{"formula": "Sb2Se3", "sg": "P21/c", "case": "sheet, 2 layers", "xc": "rVV10", "energy of cleavage [J m⁻²]": 0.48}
{"formula": "MnSeTe", "sg": "P3m1", "case": "sheet, 1 layer", "xc": "r²SCAN+rVV10", "energy of cleavage [J m⁻²]": 0.41}